{"formula": "C11H7Br2N5O6", "sg": "P-1", "xc": "r2SCAN+rVV10", "smallest carbon–carbon separation d_min [angstrom]": 1.38, "dNN(C–Br) [angstrom]": 1.89}
{"formula": "BaCaRu2Si2", "sg": "P4mm", "xc": "DFT (r2SCAN)", "dNN(Ru–Si) [angstrom]": 2.38, "dNN(Ca–Ru) [angstrom]": 2.99, "dNN(Ba–Ru) [angstrom]": 3.38}
{"formula": "RbNiScCl6 (rubidium nickel scandium chloride)", "sg": "P312, no. 149", "xc": "r2SCAN+U+rVV10", "dNN(Ni–Cl) [angstrom]": 2.42, "dNN(Sc–Cl) [angstrom]": 2.49, "dNN(Rb–Cl) [angstrom]": 3.23}
{"formula": "Ta5W4Cr", "sg": "P4/mmm", "xc": "DFT (r2SCAN)", "dNN(Ta–Cr) [angstrom]": 2.73, "dNN(Ta–W) [angstrom]": 2.78}
{"formula": "intermetallic SrAuZn2In", "sg": "Imm2, no. 44", "xc": "DFT (r2SCAN)", "dNN(Au–Zn) [angstrom]": 2.57, "dNN(Zn–In) [angstrom]": 2.68, "smallest zinc–zinc separation d_min [angstrom]": 2.69, "dNN(Sr–Au) [angstrom]": 3.34}
{"formula": "NaLa2InS5 (sodium lanthanum indium sulfide)", "sg": "Cmc21, no. 36", "xc": "DFT (r2SCAN)", "dNN(In–S) [angstrom]": 2.44, "dNN(Na–S) [angstrom]": 2.71, "dNN(La–S) [angstrom]": 2.84}
{"formula": "TiCsSeS2", "sg": "P-1, no. 2", "xc": "r2SCAN+rVV10", "dNN(Ti–S) [angstrom]": 2.29, "smallest selenium–selenium separation d_min [angstrom]": 2.41, "dNN(Cs–S) [angstrom]": 3.50}
{"formula": "BiRuAsO", "sg": "P4/nmm, no. 129", "xc": "DFT (r2SCAN)", "dNN(Bi–O) [angstrom]": 2.36, "dNN(Ru–As) [angstrom]": 2.41}
{"formula": "intermetallic VNi4Al3", "sg": "P4/mmm, no. 123", "xc": "DFT (r2SCAN)", "dNN(Ni–Al) [angstrom]": 2.46, "dNN(V–Ni) [angstrom]": 2.46}
{"formula": "CaRh3ZnGa", "sg": "P-6m2", "xc": "DFT (r2SCAN)", "dNN(Rh–Zn) [angstrom]": 2.50, "dNN(Rh–Ga) [angstrom]": 2.51, "dNN(Ca–Zn) [angstrom]": 3.18}
{"formula": "CsGa3I8 (cesium gallium iodide)", "sg": "C2/m, no. 12", "xc": "r2SCAN+rVV10", "dNN(Ga–I) [angstrom]": 2.54, "dNN(Cs–I) [angstrom]": 3.83}
{"formula": "intermetallic LaGa4", "sg": "I4/mmm, no. 139", "xc": "DFT (r2SCAN)", "smallest gallium–gallium separation d_min [angstrom]": 2.47, "dNN(La–Ga) [angstrom]": 3.37}
{"formula": "Cu3Ag", "sg": "C2/m", "xc": "DFT (r2SCAN)", "smallest copper–copper separation d_min [angstrom]": 2.48, "dNN(Cu–Ag) [angstrom]": 2.63}
{"formula": "RbCaFe2Cl8 (rubidium calcium iron chloride)", "sg": "C2/m, no. 12", "xc": "r2SCAN+U+rVV10", "dNN(Fe–Cl) [angstrom]": 2.22, "dNN(Ca–Cl) [angstrom]": 2.70, "dNN(Rb–Cl) [angstrom]": 3.29}
{"formula": "Y2SCl4", "sg": "C2/c, no. 15", "xc": "DFT (r2SCAN)", "dNN(Y–Cl) [angstrom]": 2.70, "dNN(Y–S) [angstrom]": 2.74}
{"formula": "Ba2NiPoO6", "sg": "C2/m", "xc": "r2SCAN+U", "dNN(Ni–O) [angstrom]": 2.02, "dNN(Po–O) [angstrom]": 2.03, "dNN(Ba–O) [angstrom]": 2.74}
{"formula": "AgC3N2H6S", "sg": "P-1, no. 2", "xc": "r2SCAN+rVV10", "dNN(N–H) [angstrom]": 1.02, "dNN(C–H) [angstrom]": 1.09, "dNN(C–N) [angstrom]": 1.17, "dNN(C–S) [angstrom]": 1.64, "dNN(Ag–N) [angstrom]": 2.24}
{"formula": "K3SmU2S6 (potassium samarium uranium sulfide)", "sg": "C2/m, no. 12", "xc": "r2SCAN+rVV10", "dNN(Sm–S) [angstrom]": 2.82, "dNN(U–S) [angstrom]": 2.83, "dNN(K–S) [angstrom]": 3.18}
{"formula": "La3RhAu", "sg": "Cmcm", "xc": "DFT (r2SCAN)", "dNN(La–Rh) [angstrom]": 2.86, "dNN(La–Au) [angstrom]": 3.10}
{"formula": "Ru3Sc3Ge2As", "sg": "P-62m, no. 189", "xc": "DFT (r2SCAN)", "dNN(Ru–As) [angstrom]": 2.46, "dNN(Ru–Ge) [angstrom]": 2.64, "dNN(Sc–Ge) [angstrom]": 2.75}
{"formula": "KAmSe4 (potassium americium selenide)", "sg": "P4/nbm, no. 125", "xc": "r2SCAN+rVV10", "smallest selenium–selenium separation d_min [angstrom]": 2.39, "dNN(Am–Se) [angstrom]": 3.03, "dNN(K–Se) [angstrom]": 3.39}
{"formula": "NaAuPaTe3 (sodium gold protactinium telluride)", "sg": "P21/m, no. 11", "xc": "r2SCAN+rVV10", "dNN(Au–Te) [angstrom]": 2.77, "dNN(Pa–Te) [angstrom]": 3.02, "dNN(Na–Te) [angstrom]": 3.24}
{"formula": "intermetallic Hf3Co8Ni", "sg": "R3m, no. 160", "xc": "DFT (r2SCAN)", "smallest cobalt–cobalt separation d_min [angstrom]": 2.37, "dNN(Hf–Co) [angstrom]": 2.68, "dNN(Co–Ni) [angstrom]": 2.71}
{"formula": "VAg5S4Cl2", "sg": "Amm2, no. 38", "xc": "DFT (r2SCAN)", "dNN(V–S) [angstrom]": 2.17, "dNN(Ag–S) [angstrom]": 2.51, "dNN(Ag–Cl) [angstrom]": 2.61}